Compound & Space group & Functional & Remark & Result \\
\hline
Ca2TaMoO6 & C2/m, No. 12 & r²SCAN+U & has imaginary modes & most imaginary phonon frequency -121 cm-1; highest phonon frequency 835 cm-1 \\
BaCuF6 & R-3m, No. 166 & DFT (r2SCAN) & has imaginary modes & most imaginary phonon frequency -251 cm-1 \\
Cu2ZrS3 & C2/m & DFT (r2SCAN) & has imaginary modes & most imaginary phonon frequency -37 cm-1; highest phonon frequency 376 cm-1; highest longitudinal phonon frequency at gamma 369 cm-1 \\
La2ZnO4 & C2/m, No. 12 & DFT (r2SCAN) & has imaginary modes & most imaginary phonon frequency -60 cm-1; highest phonon frequency 718 cm-1; highest longitudinal phonon frequency at gamma 718 cm-1 \\